First-principles data

Q: What does HSE06 + SOC give for Al2 In1 Sb3 (space group Cc)?
A: The undoped carriers of each sign (900 K) is 1.3e+16 per cm³.

Task: estimate the HSE06 + SOC result for As1 P1 Si1 Zn1 (space group I212121).
Answer: undoped carriers of each sign (900 K) 1.1e+15 per cm³

Task: estimate the r2SCAN + SOC result for Bi2 Co2 Nb1 Sc1 (space group Pmn21) (remark: The undoped crystal's own electrons and holes change the coefficient by 10 μV/K or more up to 10¹⁹ per cm³ at 900 K, and the second set's often at heavier doping and lower temperature too. Those values hang on the gap, and on giving electrons and holes the same relaxation time. HSE06 gives these bands a gap of 1.01 eV).
Answer: undoped carriers of each sign (600 K) 8e+16 per cm³ and undoped carriers of each sign (900 K) 2.8e+18 per cm³

Task: estimate the r2SCAN + SOC result for Ag5 Au1 F6 (space group C2/m) (remark: The undoped crystal's own electrons and holes change the coefficient by 10 μV/K or more up to 10¹⁸ per cm³ at 600 K and up to 10²⁰ at 900 K, and the second set's often at heavier doping and lower temperature too. Those values, of which some even have their sign reversed, hang on the gap, and on giving electrons and holes the same relaxation time. r2SCAN usually makes a gap too narrow. HSE06 gives these bands a gap of 1.76 eV).
Answer: undoped carriers of each sign (600 K) 3.4e+17 per cm³ and undoped carriers of each sign (900 K) 6.2e+18 per cm³

Q: What does HSE06 + SOC give for Ca1 P4 Sr2 (space group Fdd2)?
A: The undoped carriers of each sign (900 K) is 2.9e+16 per cm³.

Q: What does r2SCAN + SOC give for Cu1 P1 Si1 Zr1 (space group P4/nmm) (remark: The undoped crystal's own electrons and holes change the coefficient by 10 μV/K or more up to 10²¹ per cm³ at 300 K, up to 10²¹ at 600 K and up to 10²¹ at 900 K, and the second set's often at heavier doping and lower temperature too. Those values, of which some even have their sign reversed, hang on the overlap, and on giving electrons and holes the same relaxation time. r2SCAN can close a real gap. HSE06 gives these bands no gap)?
A: The undoped carriers of each sign (300 K) is 6.7e+20 per cm³, the undoped carriers of each sign (600 K) is 7.2e+20 per cm³ and the undoped carriers of each sign (900 K) is 8.1e+20 per cm³.

Q: What does r2SCAN + SOC give for C1 Ga1 Sm3 (space group Pm-3m) (remark: The undoped crystal's own electrons and holes change the coefficient by 10 μV/K or more up to 10²⁰ per cm³ at 300 K, up to 10²¹ at 600 K and up to 10²¹ at 900 K, and the second set's often at heavier doping and lower temperature too. Those values hang on the overlap, and on giving electrons and holes the same relaxation time. r2SCAN can close a real gap)?
A: The undoped carriers of each sign (300 K) is 2.6e+20 per cm³, the undoped carriers of each sign (600 K) is 4.4e+20 per cm³ and the undoped carriers of each sign (900 K) is 6.9e+20 per cm³.

Task: estimate the r2SCAN + SOC result for Ca1 Ge1 Zn1 (space group P63/mmc) (remark: The undoped crystal's own electrons and holes change the coefficient by 10 μV/K or more up to 10²⁰ per cm³ at 300 K, up to 10²⁰ at 600 K and up to 10²⁰ at 900 K, and the second set's often at heavier doping and lower temperature too. Those values, of which some even have their sign reversed, hang on the overlap, and on giving electrons and holes the same relaxation time. r2SCAN can close a real gap. HSE06 gives these bands no gap).
Answer: undoped carriers of each sign (300 K) 1.6e+20 per cm³, undoped carriers of each sign (600 K) 2.1e+20 per cm³ and undoped carriers of each sign (900 K) 2.7e+20 per cm³